First-principles data

With transition-state theory on HSE06-D3(BJ)//r²SCAN+rVV10, we obtain for the reaction Ge-H* + HfCl4 → Ge-Cl* + HfHCl3 on Ge(100)-(2×1), with one H on each dimer atom (1.28 nm² cell, gas at 10 Pa) (remark: r2SCAN+rVV10 missed its lab check on sticking probabilities) an Arrhenius parameter Ea for the rate constant from the adsorbed state at 250 °C of 1.23 eV, a log10 of the first-order rate constant for reaction of the adsorbed species, in s⁻¹, at 250 °C of 0.4, a log10 of the backward rate constant (s⁻¹) at 250 °C of 10.8 and a log10 of the reaction probability per impingement at T = 250 °C of -10.8.
With transition-state theory on rev-vdW-DF2//r²SCAN+rVV10, we obtain for the reaction Ru(EtCp)(NC4H4) → C11H12NRu* + H* (by C-H scission; Ru(EtCp)(NC4H4) = (ethylcyclopentadienyl)(pyrrolyl)ruthenium) at a full inhibitor layer of aniline (bound by aniline → C6H6N* + ½ H2; 5.4 per nm²), less one molecule per cell, on clean Cu(111) surface (1.48 nm² cell, gas at 10 Pa) (remark: not checked against measurements; the top may be a constrained point on the way into the layer; with estimated vibrations) an Arrhenius parameter Ea for the rate constant from the adsorbed state at 250 °C of 2.32 eV, a log10 of the first-order rate constant for reaction of the adsorbed species, in s⁻¹, at 250 °C of -8.7, a log10 of the backward rate constant (s⁻¹) at 250 °C of 8.2 and a log10 of the reaction probability per impingement at T = 250 °C of -22.6.
With transition-state theory on r²SCAN+rVV10, we obtain for the reaction O-H* + Hf(MeCp)2Me(OMe) → O-Hf(MeCp)2(OMe)* + CH4 (Hf(MeCp)2Me(OMe) = methoxo(methyl)bis(methylcyclopentadienyl)hafnium) on 4H-SiC(0001) surface with one OH group bonded to each topmost Si (0.98 nm² cell, gas at 10 Pa) (remark: this method missed its lab check on sticking probabilities; on the hexagonally stacked one of this polytype's two terraces; the saddle may be that of another motion) an Arrhenius parameter Ea for the rate constant from the adsorbed state at 250 °C of 1.22 eV, a log10 of the prefactor of the reaction from the adsorbed state in s⁻¹ at 250 °C of 10.4, a log10 of the first-order rate constant for reaction of the adsorbed species, in s⁻¹, at 250 °C of -1.3, a log10 of the backward rate constant (s⁻¹) at 250 °C of -4.6 and a log10 of the reaction probability per impingement at T = 250 °C of -13.2.
Calculations on the reaction Si2Cl6 → Si(SiCl3)Cl2* + Cl* at a full inhibitor layer of butanethiol (bound by BuSH → C4H9S* + ½ H2; 6.1 per nm²) on clean W(110) surface (1.48 nm² cell, gas at 10 Pa) with transition-state theory on rev-vdW-DF2//r²SCAN+rVV10 (remark: not checked against measurements; from a constrained structure, not a true saddle; the inhibitors move aside, over an unknown barrier; with estimated vibrations) yield an Arrhenius parameter Ea for the rate constant from the adsorbed state at 400 °C of 3.15 eV, a log10 of the first-order rate constant for reaction of the adsorbed species, in s⁻¹, at 400 °C of -11.1 and a log10 of the reaction probability per impingement at T = 400 °C of -26.8.
Calculations on the reaction [C4H9O3P]H* + MoCl5 → [C4H9O3P]MoCl4* + HCl at a full inhibitor layer of butylphosphonic acid (bound by BuPO3H2 → PC4H10O3* + ½ H2; 5.2 per nm²) on bare cubic TaN(100), distorted (1.54 nm² cell, gas at 10 Pa) with transition-state theory on optB88-vdW//r²SCAN+rVV10 (remark: not checked against measurements; each molecule is taken to wait as the bound ion; its electronic state is in doubt; the adsorbed precursor is ionized, so this holds only at about one per cell; the ideal slab's distortion is peculiar to this cell; with estimated vibrations) yield an Arrhenius parameter Ea for the rate constant from the adsorbed state at 400 °C of 2.93 eV and a log10 of the first-order rate constant for reaction of the adsorbed species, in s⁻¹, at 400 °C of -11.5.
Calculations on the reaction Mo(CO)3(cht·H)* + H2 → MoH(CO)3* + cht·H2 on methylated amorphous SiO2 (a model of SiOCH), with 2.8 Si-CH3 and 1.4 OH per nm², carrying the product of O-H* + Mo(cht)(CO)3 → O-Mo(CO)3(cht·H)* (1.45 nm² cell, gas at 10 Pa) with transition-state theory on rev-vdW-DF2//r²SCAN+rVV10 (remark: not checked against measurements; a higher saddle may lie on the way; one patch of a glass that a learned potential made; the precursor's own reaction is doubtful; the slab may have a lower form; with estimated vibrations) yield an Arrhenius parameter Ea for the rate constant from the adsorbed state at 250 °C of 0.99 eV, a log10 of the first-order rate constant for reaction of the adsorbed species, in s⁻¹, at 250 °C of 0.4, a log10 of the backward rate constant (s⁻¹) at 250 °C of 3.5 and a log10 of the reaction probability per impingement at T = 250 °C of -12.6.
Calculations on the reaction [C6H9]* + RuO4 → [C6H9]O2RuO2* at a full inhibitor layer of 1-hexyne (bound by BuCCH → C6H9* + ½ H2; 5.6 per nm²) on clean TiN(100) (1.78 nm² cell, gas at 10 Pa) with transition-state theory on optB88-vdW//r²SCAN+rVV10 (remark: not checked against measurements; from a constrained structure, not a true saddle; its electronic state is in doubt; other bonds change too; the adsorbed precursor is ionized, so this holds only at about one per cell; the rate leaves out the wait in a deeper state, so may be far too fast; the top may be a constrained point on the way into the layer; with estimated vibrations) yield an Arrhenius parameter Ea for the rate constant from the adsorbed state at 250 °C of 0.32 eV and a log10 of the first-order rate constant for reaction of the adsorbed species, in s⁻¹, at 250 °C of 8.9.
Calculations on the reaction [C6H12BO2]* + Ru(tmm)(CO)3 → [C6H12BO2]Ru(tmm)(CO)2* + CO (Ru(tmm)(CO)3 = tricarbonyl(trimethylenemethane)ruthenium) at a full inhibitor layer of pinacolborane (bound by HBpin + H* → BC6H12O2* + H2; 1.7 per nm²) on a-Si₃N₄ with 4.3 NH₂/nm² and 4.3 NH/nm² (1.16 nm² cell, gas at 10 Pa) with transition-state theory on optB88-vdW//r²SCAN+rVV10 (remark: not checked against measurements; its edge-sharing tetrahedra may be unusually reactive; one patch of a glass that a learned potential made; the slab has a lower form; with estimated vibrations) yield an Arrhenius parameter Ea for the rate constant from the adsorbed state at 250 °C of 2.02 eV, a log10 of the first-order rate constant for reaction of the adsorbed species, in s⁻¹, at 250 °C of -6.0, a log10 of the backward rate constant (s⁻¹) at 250 °C of 9.6 and a log10 of the reaction probability per impingement at T = 250 °C of -17.3.
With transition-state theory on HSE06-D3(BJ)//r²SCAN+rVV10, we obtain for the reaction O-[C3H9Si]* + MoCl5 → O-MoCl4* + [C3H9Si]Cl at a full inhibitor layer of (dimethylamino)trimethylsilane (bound by SiMe3(NMe2) + H* → SiC3H9* + C2H7N; 3.3 per nm²) on Si₀.₅Ge₀.₅(100) surface with each dimer's Si bearing OH and its Ge bearing H, on alternate sides of the dimer row (1.22 nm² cell, gas at 10 Pa) (remark: not checked against measurements; a higher saddle may lie on the way; an electron may have moved between the precursor and the surface; from a constrained structure, not a true saddle; its electronic state is in doubt; one random arrangement of the alloy; with estimated vibrations) an Arrhenius parameter Ea for the rate constant from the adsorbed state at 400 °C of 3.69 eV and a log10 of the first-order rate constant for reaction of the adsorbed species, in s⁻¹, at 400 °C of -14.8.
With transition-state theory on rev-vdW-DF2//r²SCAN+rVV10, we obtain for the reaction MoO2Cl2 → MoOCl2* + O* at a full inhibitor layer of butanethiol (bound by BuSH → C4H9S* + ½ H2; 5.0 per nm²), less one molecule per cell, on Mo(110)-(2×1)-O (0.5 ML, threefold hollow sites) (1.82 nm² cell, gas at 10 Pa) (remark: not checked against measurements; from a constrained structure, not a true saddle; the inhibitors move aside, over an unknown barrier; the reference layer relaxed to a lower form; the top may be a constrained point on the way into the layer; with estimated vibrations) an Arrhenius parameter Ea for the rate constant from the adsorbed state at 400 °C of 0.75 eV, a log10 of the first-order rate constant for reaction of the adsorbed species, in s⁻¹, at 400 °C of 6.2, a log10 of the backward rate constant (s⁻¹) at 400 °C of 2.4 and a log10 of the site-normalised forward rate (s⁻¹) at 400 °C, reverse step neglected of -3.0.
With transition-state theory on rev-vdW-DF2//r²SCAN+rVV10, we obtain for the reaction [C2H5O]* + Hf(NMe2)4 → NMe2* + [C2H5O]Hf(NMe2)3 (Hf(NMe2)4 = tetrakis(dimethylamido)hafnium) at a full inhibitor layer of ethanol (bound by EtOH + OH* → C2H5O* + H2O; 5.7 per nm²) on wurtzite CoO(0001) with 5.7 bridging OH per nm² (a model of cobalt's native oxide) (1.40 nm² cell, gas at 10 Pa) (remark: not checked against measurements; an unconfirmed saddle; this method nearly closes the oxide's gap; with estimated vibrations) an Arrhenius parameter Ea for the rate constant from the adsorbed state at 250 °C of 2.23 eV, a log10 of the first-order rate constant for reaction of the adsorbed species, in s⁻¹, at 250 °C of -11.6 and a log10 of the reaction probability per impingement at T = 250 °C of -26.1.
With transition-state theory on optB88-vdW//r²SCAN+rVV10, we obtain for the reaction Ru(EtCp)2 → C14H17Ru* + H* (by C-H scission; Ru(EtCp)2 = bis(ethylcyclopentadienyl)ruthenium) at a full inhibitor layer of phenol (bound by phenol → C6H5O* + ½ H2; 2.5 per nm²), less one molecule per cell, on clean Ru(0001) surface (1.57 nm² cell, gas at 10 Pa) (remark: not checked against measurements; an unconfirmed saddle; with estimated vibrations) an Arrhenius parameter Ea for the rate constant from the adsorbed state at 250 °C of 0.60 eV, a log10 of the first-order rate constant for reaction of the adsorbed species, in s⁻¹, at 250 °C of 7.1, a log10 of the backward rate constant (s⁻¹) at 250 °C of 3.2 and a log10 of the reaction probability per impingement at T = 250 °C of -1.3.
Calculations on the reaction RuCp2 → C10H9Ru* + H* (by C-H scission; RuCp2 = bis(cyclopentadienyl)ruthenium) on bare Co(0001) (0.84 nm² cell, gas at 10 Pa) with transition-state theory on r²SCAN+rVV10 (remark: this method missed its lab check on sticking probabilities; a higher saddle may lie on the way; crowded by its periodic images; the adsorbed molecule has a nearly broken bond; with estimated vibrations) yield an Arrhenius parameter Ea for the rate constant from the adsorbed state at 250 °C of 0.81 eV, a log10 of the prefactor of the reaction from the adsorbed state in s⁻¹ at 250 °C of 11.6 and a log10 of the first-order rate constant for reaction of the adsorbed species, in s⁻¹, at 250 °C of 3.8.
Calculations on the reaction O-H* + Hf(MeCp)2Me2 → O-Hf(MeCp)2Me* + CH4 (Hf(MeCp)2Me2 = dimethylbis(methylcyclopentadienyl)hafnium) at a full inhibitor layer of acetylacetone (enol) (bound by Hacac + OH* → C5H7O2* + H2O; 3.3 per nm²), less one molecule per cell, on a-HfO₂ with a surface OH coverage of 6.7 per nm² (1.19 nm² cell, gas at 10 Pa) with transition-state theory on optB88-vdW//r²SCAN+rVV10 (remark: not checked against measurements; a surface atom is drawn up, over an unknown barrier; an unconfirmed saddle; one patch of a glass that a learned potential made; with estimated vibrations) yield an Arrhenius parameter Ea for the rate constant from the adsorbed state at 250 °C of 1.60 eV, a log10 of the first-order rate constant for reaction of the adsorbed species, in s⁻¹, at 250 °C of -4.1, a log10 of the backward rate constant (s⁻¹) at 250 °C of -11.0 and a log10 of the reaction probability per impingement at T = 250 °C of -14.4.
Calculations on the reaction MoOCl(μ-O)* + H2 → MoHCl(OH)(μ-O)* on Si(100)-(2×1), with one H on each dimer atom, carrying the product of Si-H* + MoO2Cl2 → Si-MoO2Cl* + HCl (with one of its O inserted into a bond of the surface) (1.18 nm² cell, gas at 10 Pa) with transition-state theory on HSE06-D3(BJ)//r²SCAN+rVV10 (remark: not checked against measurements; a barrierless path may exist; a spin crossing wasn't calculated; its electronic state is in doubt; the path was followed in a higher electronic state; the precursor's own reaction is doubtful) yield an Arrhenius parameter Ea for the rate constant from the adsorbed state at 250 °C of 1.05 eV and a log10 of the first-order rate constant for reaction of the adsorbed species, in s⁻¹, at 250 °C of 3.0.
With transition-state theory on r²SCAN+rVV10, we obtain for the reaction O-H* + MoO2Cl2 → O-MoO2Cl* + HCl at a full inhibitor layer of butylphosphonic acid (bound by BuPO3H2 + OH* → PC4H10O3* + H2O; 1.4 per nm²) on model native oxide of W: a-WO₃, 4.1 OH nm⁻² (1.46 nm² cell, gas at 10 Pa) (remark: not checked against measurements; an unconfirmed saddle; one patch of a glass that a learned potential made; with estimated vibrations) an Arrhenius parameter Ea for the rate constant from the adsorbed state at 400 °C of 0.47 eV, a log10 of the prefactor of the reaction from the adsorbed state in s⁻¹ at 400 °C of 13.2, a log10 of the first-order rate constant for reaction of the adsorbed species, in s⁻¹, at 400 °C of 9.7, a log10 of the backward rate constant (s⁻¹) at 400 °C of 11.1 and a log10 of the reaction probability per impingement at T = 400 °C of -3.1.
Calculations on the reaction Ru(acac)(CO)2* + H2 → RuH(CO)2* + Hacac on Cu2O(100) with 5.6 bridging OH per nm² (a model of copper's native oxide), carrying the product of O-H* + Ru(acac)2(CO)2 → O-Ru(acac)(CO)2* + Hacac (1.43 nm² cell, gas at 10 Pa) with transition-state theory on optB88-vdW//r²SCAN+rVV10 (remark: not checked against measurements; a lower path may exist; the precursor's own reaction is doubtful; the reference surface relaxed to a lower form; the surface rearranged as it relaxed) yield an Arrhenius parameter Ea for the rate constant from the adsorbed state at 250 °C of 1.31 eV, a log10 of the first-order rate constant for reaction of the adsorbed species, in s⁻¹, at 250 °C of 0.0, a log10 of the backward rate constant (s⁻¹) at 250 °C of -0.7 and a log10 of the reaction probability per impingement at T = 250 °C of -11.5.
Calculations on the reaction Ru(tmm)(CO)3 → C7H5O3Ru* + H* (by C-H scission; Ru(tmm)(CO)3 = tricarbonyl(trimethylenemethane)ruthenium) on pristine W-terminated WC(0001) surface (0.88 nm² cell, gas at 10 Pa) with transition-state theory on optB88-vdW//r²SCAN+rVV10 (remark: r2SCAN+rVV10 missed its lab check on sticking probabilities; the adsorbed molecule has a nearly broken bond; with estimated vibrations) yield an Arrhenius parameter Ea for the rate constant from the adsorbed state at 250 °C of 0.51 eV and a log10 of the first-order rate constant for reaction of the adsorbed species, in s⁻¹, at 250 °C of 8.7.
With transition-state theory on optB88-vdW//r²SCAN+rVV10, we obtain for the reaction Hf(NMe2)4 → C8H23HfN4* + H* (by C-H scission; Hf(NMe2)4 = tetrakis(dimethylamido)hafnium) at a full inhibitor layer of acetic acid (bound by AcOH → C2H3O2* + H*; 3.2 per nm²), less one molecule per cell, on bare C54-TiSi2(001) (1.57 nm² cell, gas at 10 Pa) (remark: not checked against measurements; the slab has a lower form; with estimated vibrations) an Arrhenius parameter Ea for the rate constant from the adsorbed state at 250 °C of 1.55 eV, a log10 of the first-order rate constant for reaction of the adsorbed species, in s⁻¹, at 250 °C of -1.8, a log10 of the backward rate constant (s⁻¹) at 250 °C of 11.8 and a log10 of the reaction probability per impingement at T = 250 °C of -4.7.
With transition-state theory on HSE06-D3(BJ)//r²SCAN+rVV10, we obtain for the reaction O-H* + Ru(tmm)(CO)3 → O-Ru(CO)3(tmm·H)* (Ru(tmm)(CO)3 = tricarbonyl(trimethylenemethane)ruthenium) at a full inhibitor layer of aniline (bound by aniline + OH* → C6H6N* + H2O; 2.7 per nm²), less one molecule per cell, on amorphous MoO3 with 4.1 OH per nm² (a model of molybdenum's native oxide) (1.46 nm² cell, gas at 10 Pa) (remark: not checked against measurements; from a constrained structure, not a true saddle; one patch of a glass that a learned potential made; with estimated vibrations) an Arrhenius parameter Ea for the rate constant from the adsorbed state at 250 °C of 1.22 eV, a log10 of the first-order rate constant for reaction of the adsorbed species, in s⁻¹, at 250 °C of 1.4 and a log10 of the site-normalised forward rate (s⁻¹) at 250 °C, reverse step neglected of -2.6.
Calculations on the reaction MoCl5 → MoCl3* + Cl* + Cl* (in which further bonds part too) on hydroxylated (0001) face of hexagonal wurtzite ZnO with OH in bridging positions at 5.6 groups per nm² (1.08 nm² cell, gas at 10 Pa) with transition-state theory on optB88-vdW//r²SCAN+rVV10 (remark: r2SCAN+rVV10 missed its lab check on sticking probabilities; a lower path may exist; includes a rearrangement of the surface; other bonds change too; the polar slab has an unscreened field) yield an Arrhenius parameter Ea for the rate constant from the adsorbed state at 250 °C of 0.56 eV and a log10 of the first-order rate constant for reaction of the adsorbed species, in s⁻¹, at 250 °C of 7.8.
Calculations on the reaction Hf(NEtMe)4 → HfC9H24N3* + C3H8N* (Hf(NEtMe)4 = tetrakis(ethylmethylamido)hafnium) on clean NiSi(010) facet (space group No. 62 in the Pnma setting, shortest lattice vector b) (2.26 nm² cell, gas at 10 Pa) with transition-state theory on optB88-vdW//r²SCAN+rVV10 (remark: r2SCAN+rVV10 missed its lab check on sticking probabilities; the slab has a lower form) yield an Arrhenius parameter Ea for the rate constant from the adsorbed state at 250 °C of 0.13 eV, a log10 of the first-order rate constant for reaction of the adsorbed species, in s⁻¹, at 250 °C of 12.0, a log10 of the backward rate constant (s⁻¹) at 250 °C of 7.3 and a log10 of the reaction probability per impingement at T = 250 °C of 0.0.
With transition-state theory on rev-vdW-DF2//r²SCAN+rVV10, we obtain for the reaction Ru(dmbd)(CO)3 → RuC9H10O3* (in which its C bonds to the surface's O; Ru(dmbd)(CO)3 = tricarbonyl(2,3-dimethylbutadiene)ruthenium) on a-InGaZnO₄ with a surface OH coverage of 6.9 per nm² (1.16 nm² cell, gas at 10 Pa) (remark: this method missed its lab check on sticking probabilities; one patch of a glass that a learned potential made; the slab has a lower form; with estimated vibrations) an Arrhenius parameter Ea for the rate constant from the adsorbed state at 250 °C of 0.88 eV, a log10 of the first-order rate constant for reaction of the adsorbed species, in s⁻¹, at 250 °C of 3.2, a log10 of the backward rate constant (s⁻¹) at 250 °C of 6.7 and a log10 of the site-normalised forward rate (s⁻¹) at 250 °C, reverse step neglected of -4.7.
With transition-state theory on r²SCAN+rVV10, we obtain for the reaction MoCl5 → MoCl4* + Cl* at a full inhibitor layer of pyridine (bound by pyridine → C5H4N* + ½ H2; 4.2 per nm²), less one molecule per cell, on clean Pt(111) surface (1.67 nm² cell, gas at 10 Pa) (remark: not checked against measurements; an unconfirmed saddle; the inhibitors move aside, over an unknown barrier; with estimated vibrations) an Arrhenius parameter Ea for the rate constant from the adsorbed state at 400 °C of 0.17 eV, a log10 of the prefactor of the reaction from the adsorbed state in s⁻¹ at 400 °C of 13.2, a log10 of the first-order rate constant for reaction of the adsorbed species, in s⁻¹, at 400 °C of 12.0, a log10 of the backward rate constant (s⁻¹) at 400 °C of 12.2 and a log10 of the site-normalised forward rate (s⁻¹) at 400 °C, reverse step neglected of 4.1.